According to r²SCAN, In substituting for Ge (5-fold site) in orthorhombic Ba2MgAu4Ge3 (space group C222) (substituted fraction x = 1/9) has a ΔE_sub of -0.2 eV.
According to r²SCAN, S substituting for P in rhombohedral Rb4CdP2 (space group R-3m) (substituted fraction x = 1/8) (remark: doubtful) has a ΔE_sub of -0.8 eV.
At the MACE-MPA-0+D3(BJ) (machine-learned potential) level, Te substituting for Se (site 1 of 7) in triclinic ZrSn3SSe7 (space group P1) (substituted fraction x = 1/14) shows a ΔE_sub of 0.6 eV.
According to r²SCAN, Al substituting for Zn in YRh2Zn3 (space group P6/mmm) (1 in 18) has a ΔE_sub of -0.7 eV.
According to HSE06, Al substituting for B in BSi2P (space group I-42d) (1 in 10) has a ΔE_sub of 1.9 eV.
According to r²SCAN, Al substituting for Ni in orthorhombic NiBiTe (space group Pmn21) (substituted fraction x = 1/8) has a ΔE_sub of 0.2 eV.
At the HSE06 level, Au substituting for Cu in orthorhombic Ca3Pt3Cu (space group Cmcm) (substituted fraction x = 1/6) (remark: doubtful: it includes the strain energy of another functional's geometry) shows a ΔE_sub of -0.3 eV.
According to PET-OMAD-S (machine-learned potential), K substituting for Ba in Ba2ZnAl7 (space group P-4m2) (1 in 8) has a ΔE_sub of 1.6 eV.
According to HSE06, Te substituting for I (site 2 of 2) in monoclinic EuLaI4 (space group C2/c) (substituted fraction x = 1/16) (remark: doubtful: it includes the strain energy of another functional's geometry) has a ΔE_sub of -0.5 eV.
At the r²SCAN level, Fe substituting for Ir (next to 8 Ir and 4 Rh) in tetragonal VIr6Rh (space group P4/mmm) (substituted fraction x = 1/24) shows a ΔE_sub of -0.1 eV.
At the MS1 level, Nb substituting for Ta in TaAu4 (space group I4/mmm) (1 in 5) (remark: doubtful: it includes the strain energy of another functional's geometry) shows a ΔE_sub of -0.2 eV.
At the PBEsol level, Se substituting for S (next to 3 Hg and 1 Zn) in trigonal HgZn3S3Te (space group P3m1) (substituted fraction x = 1/12) shows a ΔE_sub of 0.2 eV.
According to SOGGA, Hf substituting for Ba in BaAu3Si (space group C2/m) (1 in 6) (remark: doubtful: it includes the strain energy of another functional's geometry) has a ΔE_sub of 2.1 eV.
According to HSE06, Bi substituting for Zn (site 1 of 3) in triclinic ordered Hg0.5Zn0.5Te (space group P1) (substituted fraction x = 1/6) (remark: doubtful: it includes the strain energy of another functional's geometry) has a ΔE_sub of 2.5 eV.
At the HSE06 level, Ga substituting for Zn in ZnInPS (space group R3m) (1 in 7) (remark: doubtful: it includes the strain energy of another functional's geometry) shows a ΔE_sub of 1.4 eV.
According to r²SCAN, Cl substituting for Br in orthorhombic SrCoO2Br (space group Cmcm) (substituted fraction x = 1/6) (remark: doubtful: the cells may be in different spin or electronic states, so their differences needn't come from the stated change) has a ΔE_sub of -0.6 eV.
According to HSE06, Pt substituting for Pd in Heusler TiPd2Sn (space group Fm-3m) (1 in 16) (remark: doubtful: it includes the strain energy of another functional's geometry) has a ΔE_sub of -0.2 eV.
At the r2SCAN+rVV10 level, Pb substituting for Ge in α-PbO2-type germania (substituted fraction x = 1/8) shows a ΔE_sub of 3.6 eV.
At the PBEsol level, Al substituting for Ge in Sc3CoIn3Ge2 (space group P31m) (1 in 6) shows a ΔE_sub of 0.6 eV.
At the HSE06 level, Fe substituting for Ta (site 2 of 2) in TaSe3 (space group P21/m) (1 in 8) (remark: doubtful: it includes the strain energy of another functional's geometry) shows a ΔE_sub of 3.2 eV.
At the LDA level, B substituting for Si (site 3 of 5) in monoclinic Sn3Ge4Si5 (space group Pm) (substituted fraction x = 1/10) (remark: doubtful: it includes the strain energy of another functional's geometry) shows a ΔE_sub of 1.0 eV.
According to BEEF-vdW, N substituting for C (site 5 of 6) in HfTa2Nb3C6 (space group P3m1) (1 in 24) (remark: doubtful: it includes the strain energy of another functional's geometry) has a ΔE_sub of -0.8 eV.
According to BEEF-vdW, Br substituting for S (site 1 of 7) in trigonal Nb2Mo2S7Se (space group P3m1) (substituted fraction x = 1/21) (remark: doubtful: it includes the strain energy of another functional's geometry) has a ΔE_sub of -0.2 eV.
At the PET-OMat-S (machine-learned potential) level, Zr substituting for Ca in monoclinic monocalcium aluminate (space group P21/m) (substituted fraction x = 1/4) shows a ΔE_sub of 3.5 eV.
According to HSE06, N substituting for C (site 1 of 2) in Mo2C (space group P-31m) (1 in 9) has a ΔE_sub of -0.4 eV.
At the SOGGA level, In substituting for Ga (site 2 of 3) in La2Rh3CuGa4 (space group P-4m2) (1 in 16) shows a ΔE_sub of 0.6 eV.
At the SevenNet-l3i5 (machine-learned potential) level, Zr substituting for Ti (site 2 of 2) in rhombohedral Ti4TaV3C4 (space group R3m) (substituted fraction x = 1/8) shows a ΔE_sub of 0.3 eV.
At the MS-B86bl level, Sn substituting for As (site 2 of 3) in rhombohedral In6PAs5 (space group R3) (substituted fraction x = 1/20) (remark: doubtful: it includes the strain energy of another functional's geometry) shows a ΔE_sub of 1.5 eV.
According to MS-PBEl, Sn substituting for S (site 1 of 3) in wurtzite-stannite Cu2HgSiS4 (substituted fraction x = 1/16) (remark: doubtful: it includes the strain energy of another functional's geometry) has a ΔE_sub of 1.9 eV.
At the PET-OMat-S (machine-learned potential) level, Pb substituting for Fe (site 2 of 2) in monoclinic RbKFe2Se4 (space group C2) (substituted fraction x = 1/8) shows a ΔE_sub of 0.5 eV.
At the LDA level, Ni substituting for Ru in La5Ru2Au (space group Fmmm) (1 in 8) (remark: doubtful: it includes the strain energy of another functional's geometry) shows a ΔE_sub of 0.2 eV.
According to PBEsol, Sb substituting for Te in rhombohedral CaGeTe2 (space group R-3m) (substituted fraction x = 1/14) has a ΔE_sub of 1.5 eV.